Computed values

According to LAK on r²SCAN geometries, an O atom (neighbours Ga at 1.89 Å (which has 4 O), Ga at 1.89 Å (4 O), In at 2.21 Å (5 O); 2.49 Å from the defect) at interstitial H (charge -1; as H on metal; nearest metals In at 1.7 Å, Ga at 2.4 Å, Ga at 2.9 Å, In at 2.9 Å and In at 3.2 Å) in amorphous In-Ga-Zn oxide (In:Ga:Zn = 3:1:1) (remark: such values missed their lab check; a learned potential made the glass; usually not the lowest form at this charge) has a quadrupole coupling C_Q of ¹⁷O of 4.79 MHz and a field-gradient asymmetry η of 0.88. At the ωB97M-V/SMD//B3LYP-D4 level, the first transition state in the aqueous oxidation of the Si-Sb bond of SiH2(OH)-SbH2 (a cluster model of antimony-doped silicon) by peracetic acid (3 further explicit waters, etchant at 1 mol/L, multistep oxidation; at this point: Si-O forms and H transfer) shows a Si-Sb Wiberg bond order (bond to the leaving group) of 0.94, an intrinsic atomic orbital charge on the central Si of 0.88 e, an intrinsic atomic orbital charge on the leaving Sb of 0.14 e and a Si-O Wiberg bond order (forming bond) of 0.24. At the ωB97X-D3(BJ) level, the reactant complex of the gas-phase protolysis Zr(N(CH$_{3}$)$_{2}$)4 + HCOOH → Zr(N(CH$_{3}$)$_{2}$)3(HCOO) + HN(CH$_{3}$)$_{2}$ (in the singlet electronic state) shows a H-N distance (bond that the reaction forms) of 1.60 Å and a H-N Mayer bond order (bond that the reaction forms) of 0.17. At the binary-encounter-Bethe (BEB) theory on Hartree-Fock orbitals with an ωB97M-V threshold level, gaseous RuCl2 (name: ruthenium dichloride) (remark: not checked against measurements) shows an electron-impact ionization rate coefficient (Maxwellian electrons, kT = 2 eV) of 1.9e-16 m³/s and an electron-impact ionization rate coefficient (Maxwellian electrons, kT = 3 eV) of 1.9e-15 m³/s. At the r²SCAN+rVV10 level, Pca2₁ HfO$_{2}$ with 6.25% Gd on cation sites, compensated by vacancies on 1.56% of O sites (biaxially strained (-1%) (001) film, single Hf$_{30}$Gd$_{2}$O$_{63}$ SQS, coherent polarization reversal by exchange of the polar and nonpolar spacer layers) (remark: not checked against measurements) shows a switching barrier of 70.5 meV per formula unit, an energy of the reversed state relative to the start, with the dopants left in place of 22.5 meV per formula unit and a spontaneous polarization (half the charge switched along c) of 52.5 μC/cm². At the r²SCAN+rVV10 level, the band of the Si-O stretch of O bonded to Hf and Si (mixed with the Hf-O stretch of O bonded to Hf and Si; one mode per cell) at the reacting site after the step O-H* + HfCl4 → O-HfCl3* + HCl on Si$_{0.5}$Ge$_{0.5}$(100) surface with OH on the dimer Si and H on the dimer Ge, in a zigzag pattern along each row (1.2 nm² supercell) (remark: one random arrangement of the alloy; the product may have lower forms) shows a harmonic wavenumber of 972 cm-1 and a harmonic wavenumber with D in place of H of 971 cm-1. At the PBEsol on HSE06 geometries level, the $\mathrm{Ir_{Zn}}$ defect in ZnO (zinc monoxide) (charge state +1, S = 1, approximately Cs symmetry) shows a net spin on all the Ir atoms of 1.24 electrons, a net spin on all the O atoms of 0.63 electrons and a net spin on all the Zn atoms of 0.13 electrons. According to r2SCAN, a Zn atom (bonded to 4 O; 2.71 Å from the defect) at interstitial H (charge -1; as a hydroxyl; nearest metals Zn at 2.5 Å, Zn at 2.6 Å, Zn at 2.6 Å, Zn at 2.7 Å and In at 2.7 Å) in amorphous In-Zn oxide (In:Zn = 1:5) (remark: not checked against measurements; a learned potential made the glass; it may ionize in a larger cell; metals trap two of the electrons, and in HSE06 such forms are almost never as stable as charge +1; includes a lasting rearrangement of the glass; without the cell's charged background, about 0.2 eV higher per unit of positive charge; with the core hole its sign may differ) has an initial-state Zn 1s binding-energy shift (relative to its element's mean in the defect-free film) of -0.09 eV and an initial-state Zn 1s binding-energy shift (relative to the same atom without the defect) of -0.28 eV.